Computed values

Al₄PAsSb₂ (R3m), neutral Al-on-Sb antisite defect (site 2 of 2), 32-atom cell, from the pure elements; r²SCAN (remark: doubtful); formation energy E_f 2.18 eV
germanium-I, Zn substitutional, 1 in 54; GFN1-xTB (tight binding); average DOS within approximately ±0.4 eV of the Fermi level 0.134 states/eV per atom
orthorhombic barium orthosilicate (Pnma), Rb incorporated on the Ba sublattice (7-fold site), 1 in 8; r²SCAN; M_tot per cell 1 Bohr magnetons; highest spin magnetic moment among all atomic sites 0.215 Bohr magnetons
Pt8Te (I4/mmm), neutral Pt vacancy (next to 11 Pt and 1 Te), 27-atom cell; HSE; average DOS within approximately ±0.4 eV of the Fermi level 0.675 states/eV per atom
Al₂C(112̄0) slab (P3̄m1), 7.7 Å film; PET-OMat-S (machine-learned potential); surface energy σ 1.91 J m-2
Sc₄AgZnGa₂ (R3̄m), neutral Sc vacancy (8-fold site), 32-atom cell; r²SCAN+SOC; average DOS within approximately ±0.4 eV of the Fermi level 0.649 states/eV per atom
Sc3RhGa3Si2 (P31m); HSE12; average DOS within approximately ±0.4 eV of the Fermi level 0.214 states/eV per atom
TaMo4S10 (Cm), sheet, 1 layer; rev-vdW-DF2; computed energy gap 0.00 eV
InAl₃N₄ (Cmmm), Cd incorporated on the In sublattice, 1 in 4; B3PW91 (remark: doubtful: the k-mesh, or the interpolation on it, may be too coarse); computed maximum bandgap in the neighbourhood of the Fermi energy 3.153 eV; M_tot per cell 0.997 Bohr magnetons; highest spin magnetic moment among all atomic sites 0.121 Bohr magnetons
Mo3Se4 (R-3), W substituting for Mo, 1 in 12; GGA-PBEsol; energy of substitution 0.42 eV
iron trigallide (FeGa₃) (P4₂/mnm), Pb incorporated on the Ga sublattice (2-fold site), 8.33% Pb; HSE (remark: doubtful: the run may have ended in a false, metastable or unconverged electronic or spin state); computed occupied-unoccupied gap 0.000 eV; M_tot per cell 0.999 Bohr magnetons; highest spin magnetic moment among all atomic sites 1.328 Bohr magnetons
TiNi₂Cu (P4/mmm), Pt incorporated on the Ni sublattice, 25% Pt; rev-vdW-DF2; average DOS within approximately ±0.4 eV of the Fermi level 0.502 states/eV per atom
LaAuGa2Al4 (P4/mmm), Hg substituting for Au, 12.5% Hg; r²SCAN+SOC (remark: doubtful); average DOS within approximately ±0.4 eV of the Fermi level 0.277 states/eV per atom
Be₂Si₂As₃P (C2); r²SCAN; me* 0.39 m_e
Y₃Sc₂InN₆ (Cm); LDA; computed maximum bandgap in the neighbourhood of the Fermi energy 0.515 eV; computed occupied-unoccupied gap 0.515 eV
Ba₂AuCu (Pmc2₁); r²SCAN+D3(BJ)-ATM+SOC; average DOS within approximately ±0.4 eV of the Fermi level 0.657 states/eV per atom